## RuPdSi2 (P2_1, No. 4)
GGA-PBEsol results
formation energy per atom: -0.65 eV per atom